Calculated properties

MgYAu2Zn2 (space group P-3m1), (11-20) surface, 8.9 Å film
functional: DFT-r2SCAN
E$_{vac}$ − E$_{F}$: 4.2 eV

Pt2S3Se, Sb substituting for S (site 3 of 3) in a sheet, 1 in 18
functional: MS-PBEl
remark: doubtful
E$_{vac}$ − E$_{F}$: 5.9 eV

monoclinic FeIr$_{2}$ (space group C2/m, monoclinic), (001) facet, slab thickness = 12.1 Å
functional: DFT-HSE06
remark: not the ground state
E$_{vac}$ − E$_{F}$: 5.2 eV

rhombohedral TaMo$_{6}$ (space group R$\bar{3}$m, rhombohedral), (10$\bar{1}$1) facet, slab thickness = 7.6 Å
functional: DFT-r2SCAN
E$_{vac}$ − E$_{F}$: 4.0 eV